Relaxed structures from a DFT study of cyclo[CCHCHCHCH] adsorbed on Al/Ru-terminated RuAl(110)

They can include metastable forms and reference structures, such as a clean host or a free molecule. Learned potentials proposed many of the starting structures, and made any amorphous part.

A slab (Al32C5H4Ru32), relaxed in rev-vdW-DF2 with the first 32 atoms held:
73
Lattice="10.3674 0 0 -3.4558 9.7744 0 0 0 22.5" pbc="T T F"
Ru 0.864 1.222 6
Al 3.456 1.222 6
Ru 6.048 1.222 6
Al 8.639 1.222 6
Al 0 3.665 6
Ru 2.592 3.665 6
Al 5.184 3.665 6
Ru 7.776 3.665 6
Ru -0.864 6.109 6
Al 1.728 6.109 6
Ru 4.32 6.109 6
Al 6.912 6.109 6
Al -1.728 8.553 6
Ru 0.864 8.553 6
Al 3.456 8.553 6
Ru 6.048 8.553 6
Al 0 0 8.116
Ru 2.592 0 8.116
Al 5.184 0 8.116
Ru 7.776 0 8.116
Ru -0.864 2.444 8.116
Al 1.728 2.444 8.116
Ru 4.32 2.444 8.116
Al 6.912 2.444 8.116
Al -1.728 4.887 8.116
Ru 0.864 4.887 8.116
Al 3.456 4.887 8.116
Ru 6.048 4.887 8.116
Ru -2.592 7.331 8.116
Al 0 7.331 8.116
Ru 2.592 7.331 8.116
Al 5.184 7.331 8.116
Ru 0.891 1.218 10.195
Al 3.472 1.245 10.192
Ru 6.058 1.21 10.212
Al 8.645 1.236 10.201
Al -0.014 3.652 10.212
Ru 2.578 3.671 10.212
Al 5.173 3.65 10.239
Ru 7.756 3.67 10.189
Ru -0.881 6.115 10.24
Al 1.74 6.119 10.201
Ru 4.331 6.092 10.189
Al 3.448 8.535 10.212
Ru 6.059 8.539 10.24
Ru 0.851 8.577 10.195
Al 6.919 6.119 10.251
Al -1.727 8.554 10.269
Al 10.317 0.07 12.212
Al 0.084 7.306 12.211
Ru 7.733 0.024 12.281
Ru 4.277 2.383 12.32
Al 6.868 2.468 12.341
Ru 9.47 2.454 12.309
Ru 0.902 4.855 12.28
Al 3.494 4.854 12.341
Ru 6.057 4.899 12.323
Al 8.645 4.855 12.279
Ru 2.614 7.303 12.309
Al 5.154 7.325 12.279
Al 1.699 2.41 12.357
Al 1.706 9.736 12.357
Ru -0.868 9.771 12.455
Ru -2.574 7.351 12.778
C -1.569 8.781 14.125
H -0.064 7.12 14.534
C -1.112 7.435 14.474
C -2.99 8.748 14.478
H 6.722 9.624 14.541
C -2.214 6.61 14.876
C 6.983 7.429 14.879
H 8.211 5.576 15.212
H 5.993 7.129 15.219

A slab (Al32C5H4Ru32), relaxed in rev-vdW-DF2 with the first 32 atoms held:
73
Lattice="10.3674 0 0 -3.4558 9.7744 0 0 0 22.5" pbc="T T F"
Ru 0.864 1.222 6
Al 3.456 1.222 6
Ru 6.048 1.222 6
Al 8.639 1.222 6
Al 0 3.665 6
Ru 2.592 3.665 6
Al 5.184 3.665 6
Ru 7.776 3.665 6
Ru -0.864 6.109 6
Al 1.728 6.109 6
Ru 4.32 6.109 6
Al 6.912 6.109 6
Al -1.728 8.553 6
Ru 0.864 8.553 6
Al 3.456 8.553 6
Ru 6.048 8.553 6
Al 0 0 8.116
Ru 2.592 0 8.116
Al 5.184 0 8.116
Ru 7.776 0 8.116
Ru -0.864 2.444 8.116
Al 1.728 2.444 8.116
Ru 4.32 2.444 8.116
Al 6.912 2.444 8.116
Al -1.728 4.887 8.116
Ru 0.864 4.887 8.116
Al 3.456 4.887 8.116
Ru 6.048 4.887 8.116
Ru -2.592 7.331 8.116
Al 0 7.331 8.116
Ru 2.592 7.331 8.116
Al 5.184 7.331 8.116
Ru -0.903 6.075 10.148
Ru 0.876 1.218 10.236
Ru 6.053 1.234 10.2
Al 8.651 1.225 10.239
Al 0.014 3.664 10.215
Ru 2.589 3.661 10.227
Al 5.184 3.676 10.215
Ru 7.78 3.665 10.207
Ru 4.278 6.128 10.234
Al 6.876 6.102 10.228
Ru 6.059 8.55 10.206
Al -1.724 8.577 10.211
Ru 0.894 8.565 10.188
Al 3.477 8.571 10.212
Al 3.445 1.208 10.262
Al 1.718 6.085 10.251
Al -0.064 7.275 12.009
Al 5.206 0.029 12.295
Al 6.973 2.419 12.345
Ru -0.793 2.526 12.317
Ru 4.352 2.458 12.306
Al 3.446 4.87 12.319
Ru 6.039 4.854 12.316
Al 8.594 4.928 12.333
Al 5.205 7.301 12.341
Ru 7.733 7.394 12.289
Ru 4.347 9.741 12.3
Al 0.003 0.071 12.352
Al 1.788 2.409 12.358
Ru 0.815 4.946 12.488
Ru 2.595 7.36 12.476
Ru -0.767 9.635 12.521
C 0.834 6.648 13.75
C -0.253 7.873 13.978
C 0.537 9.06 14.282
C 1.985 8.581 14.375
C 2.016 7.137 14.461
H -1.088 7.573 14.624
H 2.717 9.198 14.904
H 2.683 6.544 15.087
H 0.227 9.75 15.075

A slab (Al32C5H4Ru32), relaxed in rev-vdW-DF2 with the first 32 atoms held:
73
Lattice="10.3674 0 0 -3.4558 9.7744 0 0 0 22.5" pbc="T T F"
Ru 0.864 1.222 6
Al 3.456 1.222 6
Ru 6.048 1.222 6
Al 8.639 1.222 6
Al 0 3.665 6
Ru 2.592 3.665 6
Al 5.184 3.665 6
Ru 7.776 3.665 6
Ru -0.864 6.109 6
Al 1.728 6.109 6
Ru 4.32 6.109 6
Al 6.912 6.109 6
Al -1.728 8.553 6
Ru 0.864 8.553 6
Al 3.456 8.553 6
Ru 6.048 8.553 6
Al 0 0 8.116
Ru 2.592 0 8.116
Al 5.184 0 8.116
Ru 7.776 0 8.116
Ru -0.864 2.444 8.116
Al 1.728 2.444 8.116
Ru 4.32 2.444 8.116
Al 6.912 2.444 8.116
Al -1.728 4.887 8.116
Ru 0.864 4.887 8.116
Al 3.456 4.887 8.116
Ru 6.048 4.887 8.116
Ru -2.592 7.331 8.116
Al 0 7.331 8.116
Ru 2.592 7.331 8.116
Al 5.184 7.331 8.116
Ru 0.849 1.245 10.239
Al 3.443 1.195 10.212
Ru 6.031 1.234 10.206
Al 8.628 1.206 10.219
Ru 7.786 3.65 10.179
Al 5.19 3.691 10.194
Ru -0.858 6.111 10.229
Al 1.714 6.076 10.243
Ru 4.311 6.132 10.179
Al 6.9 6.098 10.207
Ru 0.884 8.539 10.185
Ru 6.06 8.542 10.204
Al -1.72 8.567 10.197
Al 3.466 8.572 10.231
Ru 2.575 3.646 10.277
Al 0.013 3.681 10.253
Al 3.494 4.898 12.232
Al 8.552 4.944 12.233
Al -0.008 0.047 12.319
Ru 7.783 0.007 12.313
Ru 4.446 2.403 12.259
Al 6.975 2.463 12.327
Ru 6.026 4.893 12.31
Al 0.002 7.317 12.29
Ru 2.586 7.319 12.289
Al 5.158 7.337 12.344
Ru 7.738 7.381 12.283
Ru -0.825 9.677 12.303
Al 1.751 9.732 12.346
Al 1.897 2.289 12.412
Ru -0.89 2.518 12.361
Ru 0.839 4.901 12.71
C 1.456 3.277 14.103
C 0.006 3.43 14.202
H -0.734 2.554 14.312
C 2.019 4.527 14.558
H 3.08 4.72 14.727
C -0.278 4.777 14.674
H -1.26 5.172 14.936
C 0.964 5.447 14.882
H 1.086 6.449 15.29

A slab (Al32C5H4Ru32), relaxed in rev-vdW-DF2 with the first 32 atoms held:
73
Lattice="10.3674 0 0 -3.4558 9.7744 0 0 0 22.5" pbc="T T F"
Ru 0.864 1.222 6
Al 3.456 1.222 6
Ru 6.048 1.222 6
Al 8.639 1.222 6
Al 0 3.665 6
Ru 2.592 3.665 6
Al 5.184 3.665 6
Ru 7.776 3.665 6
Ru -0.864 6.109 6
Al 1.728 6.109 6
Ru 4.32 6.109 6
Al 6.912 6.109 6
Al -1.728 8.553 6
Ru 0.864 8.553 6
Al 3.456 8.553 6
Ru 6.048 8.553 6
Al 0 0 8.116
Ru 2.592 0 8.116
Al 5.184 0 8.116
Ru 7.776 0 8.116
Ru -0.864 2.444 8.116
Al 1.728 2.444 8.116
Ru 4.32 2.444 8.116
Al 6.912 2.444 8.116
Al -1.728 4.887 8.116
Ru 0.864 4.887 8.116
Al 3.456 4.887 8.116
Ru 6.048 4.887 8.116
Ru -2.592 7.331 8.116
Al 0 7.331 8.116
Ru 2.592 7.331 8.116
Al 5.184 7.331 8.116
Ru 0.863 1.229 10.211
Al 3.455 1.218 10.222
Ru 6.041 1.226 10.219
Al 8.617 1.211 10.24
Al 0.007 3.67 10.2
Ru 2.593 3.659 10.204
Al 5.195 3.67 10.213
Ru 7.776 3.661 10.224
Ru -0.876 6.104 10.218
Al 1.717 6.116 10.237
Ru 4.297 6.083 10.175
Al -1.715 8.543 10.225
Ru 0.874 8.549 10.223
Al 3.449 8.581 10.237
Ru 6.077 8.577 10.175
Al 6.916 6.088 10.265
Al 5.164 7.357 12.029
Al 5.17 0.02 12.335
Al 10.359 0.02 12.332
Al 1.775 2.428 12.347
Al 6.956 2.44 12.35
Ru -0.827 2.466 12.288
Ru 4.37 2.475 12.303
Ru 0.827 4.861 12.31
Al 3.401 4.875 12.308
Al 8.599 4.889 12.312
Al 0.007 7.318 12.336
Ru -0.869 9.761 12.301
Ru 7.763 0.007 12.421
Ru 7.757 7.341 12.404
Ru 2.619 7.354 12.368
Ru 5.971 4.909 12.476
C 5.663 6.461 13.878
C 4.448 7.353 14.009
H 3.433 6.888 14.206
C 6.742 7.255 14.468
C 4.858 8.617 14.605
H 7.673 6.827 14.856
C 6.237 8.521 14.895
H 4.179 9.348 15.052
H 6.814 9.27 15.439

A slab (Al32C5H4Ru32), relaxed in rev-vdW-DF2 with the first 32 atoms held:
73
Lattice="10.3674 0 0 -3.4558 9.7744 0 0 0 22.5" pbc="T T F"
Ru 0.864 1.222 6
Al 3.456 1.222 6
Ru 6.048 1.222 6
Al 8.639 1.222 6
Al 0 3.665 6
Ru 2.592 3.665 6
Al 5.184 3.665 6
Ru 7.776 3.665 6
Ru -0.864 6.109 6
Al 1.728 6.109 6
Ru 4.32 6.109 6
Al 6.912 6.109 6
Al -1.728 8.553 6
Ru 0.864 8.553 6
Al 3.456 8.553 6
Ru 6.048 8.553 6
Al 0 0 8.116
Ru 2.592 0 8.116
Al 5.184 0 8.116
Ru 7.776 0 8.116
Ru -0.864 2.444 8.116
Al 1.728 2.444 8.116
Ru 4.32 2.444 8.116
Al 6.912 2.444 8.116
Al -1.728 4.887 8.116
Ru 0.864 4.887 8.116
Al 3.456 4.887 8.116
Ru 6.048 4.887 8.116
Ru -2.592 7.331 8.116
Al 0 7.331 8.116
Ru 2.592 7.331 8.116
Al 5.184 7.331 8.116
Al 3.446 1.215 10.245
Ru 6.04 1.238 10.21
Al 8.638 1.209 10.198
Al -0.01 3.676 10.213
Ru 2.589 3.667 10.221
Al 5.177 3.667 10.209
Ru 7.776 3.661 10.204
Ru -0.879 6.108 10.189
Al 1.725 6.114 10.201
Ru 4.319 6.121 10.197
Al 6.904 6.097 10.222
Ru 6.051 8.538 10.192
Al -1.721 8.567 10.241
Ru 0.854 8.557 10.23
Al 3.461 8.561 10.207
Ru 0.882 1.228 10.264
Al 6.872 2.433 12.333
Ru 9.438 2.437 12.287
Al 1.646 2.586 12.306
Al 3.465 4.88 12.307
Ru 6.027 4.859 12.298
Al 8.616 4.879 12.348
Ru 0.826 4.955 12.3
Al -0.004 7.319 12.288
Ru 2.627 7.302 12.29
Al 5.205 7.313 12.346
Ru 7.769 7.292 12.304
Al 1.809 9.747 12.26
Al 6.919 9.742 12.28
Ru 4.364 9.766 12.307
Ru 4.28 2.354 12.408
Ru -0.848 9.708 12.573
C 2.794 1.788 13.87
C 4.154 1.319 14.272
C 1.813 0.844 14.401
C 0.452 9.633 14.472
H 0.764 1.054 14.616
C -0.941 9.407 14.736
H 1.22 8.916 14.781
H 4.76 1.858 15.018
H -1.376 8.514 15.184
